Simulation summary

Cd_C in C (Fd3̄m) (charge -1, spin 1/2, about C3v symmetry, nucleus: Cd with 12 C at 1.90 to 2.60 Å, part of the defect, 1.94 Å from the atom with the most spin) was studied in r2SCAN on HSE06 geometries (remark: the isotropic part lacks core polarization), where its isotropic hyperfine parameter a(¹¹¹Cd) equals 310 MHz and its ¹¹¹Cd dipolar hyperfine constant A_dip (A∥ = A_iso + 2A_dip) equals -155 MHz. Within r2SCAN on HSE06 geometries, Cd on Ga's site next to Sc on Ga's site in wurtzite GaN (P63mc) (charge 0, spin 1/2, about Cs symmetry, nucleus: Cd with 4 N at 2.14 to 2.28 Å, part of the defect, 2.28 Å from the atom with the most spin) (remark: the isotropic part lacks core polarization) is found to have an isotropic hyperfine parameter a(¹¹¹Cd) of 283 MHz and a ¹¹¹Cd dipolar hyperfine constant A_dip (A∥ = A_iso + 2A_dip) of -36.1 MHz.